Simulation summary

orthorhombic Hf₃Ge₃N₄O₆ (Amm2) | HSE06 hybrid DFT (remark: doubtful: it includes the strain energy of another functional's geometry) | energy of mixing from Hf3N2O3 and Ge3N2O3 in the Cmcm structure: 110.5 meV/atom